DFT results

Q: What does rev-vdW-DF2 give for an isolated sheet of Bi1 Ge1 S4 Sb1 (uniaxial strain of +2% in the sheet plane, transverse to the shortest primitive vector) (remark: doubtful)?
A: The WF is 6.3 eV.

Task: estimate the rev-vdW-DF2 result for an isolated sheet of Ge1 Sc2 Se2 Te2 (under an in-plane biaxial strain of -0.5%) (remark: doubtful).
Answer: WF 5.3 eV

Q: What does PBEsol give for an isolated sheet of Nb3 S6 Se2 Sn1 (under an in-plane biaxial strain of +6%)?
A: The WF is 5.4 eV.

Task: estimate the revPBE+D3(BJ) result for a sheet of SnCuO2 (remark: doubtful).
Answer: WF 4.9 eV

Q: What does r²SCAN give for an isolated sheet of niobium sulfide Nb5S8 (under an in-plane biaxial strain of +3.2%)?
A: The WF is 6.1 eV.

Q: What does rev-vdW-DF2 give for an isolated sheet of Ge1 Sb2 Se4 (under an in-plane biaxial strain of +1.5%) (remark: doubtful)?
A: The WF is 5.9 eV.

Q: What does PBE+D3(BJ) give for an isolated sheet of Ge (germanium)?
A: The WF is 4.9 eV.

Q: What does PBE give for an isolated sheet of Hf1 S2 Se2 W1?
A: The WF is 5.0 eV.

Task: estimate the PBE result for an isolated sheet of Re3 S4 Se4 W1 (remark: doubtful).
Answer: WF 3.9 eV

Task: estimate the LDA result for an isolated sheet of CrSe2 (chromium diselenide) (uniaxial strain of +2% in the sheet plane, transverse to the shortest primitive vector).
Answer: WF 5.7 eV

Task: estimate the LDA result for an isolated sheet of CuF2 (copper(II) fluoride) (using the AgF2 cell parameters).
Answer: WF 7.6 eV

Task: estimate the PBEsol result for an isolated sheet of Hf1 Nb1 S1 Se1 Te2 (εyy = +4.8%, other strain components zero, y in-plane and ⊥ shortest lattice vector).
Answer: WF 4.8 eV